With AM05, we obtain for InGeSb2 (space group R-3m) (constrained to the InSnSb2 lattice) a wavenumber of the lowest-lying optical phonon at the Brillouin zone centre (negative if imaginary) of 60.90 cm^-1.
Calculations on CaZn2Ge2 (space group C2/m) with HSE12s yield an electronic DOS in a window of about ±0.2 eV centered on the Fermi energy of 0.117 states/eV per atom.
With HSE06, we obtain for Cu2HgTiSe2Te2 (space group Fmm2) (remark: doubtful: it includes the strain energy of another functional's geometry) an E_f of -0.49 eV per atom.
Calculations on HfNi2P2 (space group I4/mmm) with BEEF-vdW yield a bulk modulus B of 179 GPa.
With HSE06, we obtain for Au2CuAl (space group Cmmm) (constrained to the Pd2CuAl lattice) a calculated band-gap energy of 0.00 eV.
Calculations on Ba3Se2Te (space group P-3m1) with PBEsol yield a Debye temperature derived from elastic moduli of 199.2 K.
With PET-OMat-S (machine-learned potential), we obtain for CrHfAs2 (space group P-3m1) (under biaxial strain of -2% in the (0001) plane) a mean atomic volume of 18.1 Å3/atom.
Calculations on Ag2HgGeTe4 (space group I-42m) (under biaxial strain of +0.5% in the (100) plane) with r2SCAN yield an E_strained − E_unstrained of 0.191 meV/atom and a mean biaxial stress (tension positive) of 0.191 GPa.
With MVS, we obtain for BaAuGe3 (space group I4mm) an electronic DOS in a window of about ±0.2 eV centered on the Fermi energy of 0.211 states/eV per atom.
Calculations on Nb5Mo3 (space group Cmmm) with SevenNet-0 (machine-learned potential) yield a bulk modulus B of 200 GPa.
With PET-MAD-S 1.6 (machine-learned potential), we obtain for Al5P2As3 (space group I-4m2) (at 3 GPa) a mean atomic volume of 21.1 Å3/atom.
Calculations on Ti4GePN2 (space group P-6m2) (on the lattice of V4GePN2) with PBEsol yield a room-temperature resistivity of 15.8 μΩ-cm.
With r2SCAN, we obtain for NaScSeTe (space group R3m) an E_f of -1.62 eV per atom.
With PBEsol, we obtain for K2CrOCl5 (space group Cm) (remark: doubtful) a harmonic mean of the directional hole effective masses of 7.348 m0.
Calculations on ZnGa2GeN4 (space group I-42m) (+4.5% biaxial strain in the (001) plane) with PBEsol (remark: without LO-TO splitting) yield a maximum zone-center phonon frequency (no LO-TO splitting) of 674 cm^-1.
With HSE06, we obtain for YAgS2 (space group P2/m) a calculated band-gap energy of 3.01 eV.
With PET-OMAD-S (machine-learned potential), we obtain for ordered TiPtSn0.5Si0.5 (space group P-4m2) a mean atomic volume of 18.0 Å3/atom.
With PBEsol, we obtain for Pt4InSn7 (space group P-43m) an E_f of -0.50 eV per atom.
Calculations on ordered Mg0.5Zn0.5S0.5Se0.5 (space group Pmm2) ((001) biaxial strain, ε∥ = +2%, ε⊥ = 0) with HSE12 yield a calculated direct gap Eg,dir of 3.364 eV, an E_strained − E_unstrained of 6.328 meV/atom and a mean biaxial stress (tension positive) of 2.459 GPa.
Calculations on GaAlB2N4 (space group Cm) with r2SCAN yield a mean atomic volume of 8.2 Å3/atom.
Calculations on WRuIr2 (space group Amm2) with PET-OMat-S (machine-learned potential) yield an E_f of -0.34 eV per atom.
Calculations on ordered Hf1.5Ti0.5Pd (space group P4mm) (under biaxial strain of -0.8% in the (001) plane) with HSE12s yield an electronic DOS in a window of about ±0.2 eV centered on the Fermi energy of 0.560 states/eV per atom, an E_strained − E_unstrained of 1.210 meV/atom and a mean biaxial stress (tension positive) of -1.452 GPa.
Calculations on CdZn5S5Se (space group P3m1) with PET-OMAD-S (machine-learned potential) yield a G_VRH of 28.87 GPa, a Hill Young's modulus EH of 76.10 GPa, a c11 of 109.1 GPa, a c12 of 53.59 GPa, a c13 of 42.07 GPa and a c33 of 133.8 GPa.
Calculations on ordered In0.75Ga0.25P0.75As0.25 (space group Cm) (under biaxial strain of +1.2% in the (001) plane) with r2SCAN yield a mean atomic volume of 25.3 Å3/atom.